Calculated properties

| Crystal | Symmetry | Case | Theory | Remark | Result |
|---|---|---|---|---|---|
| monoclinic PtPdSe₃S | C2/m | ordered P1̄ structure with 46% unlike-atom pairs | MACE-MPA-0 (machine-learned potential) | doubtful: it includes the strain energy of another functional's geometry | E_form -0.30 eV atom⁻¹ |
| tetragonal La₄Pb₂O | I4/mmm | -2.4% [100] uniaxial strain | r2SCAN meta-GGA | - | atomic volume 30.2 Å^3/atom |
| rhombohedral WAl₅ | R32 | under biaxial strain of +1% in the (101̄0) plane | EAM (force field) | - | elastic strain energy 1.335 meV atom⁻¹; mean in-plane normal stress in the tension-positive convention 1.249 GPa |
| cubic Sc₂Ni₂Se₇ | Fd3̄m | - | revTPSS | - | electronic DOS in a window of about ±0.4 eV centered on the Fermi energy 0.398 states/eV per atom |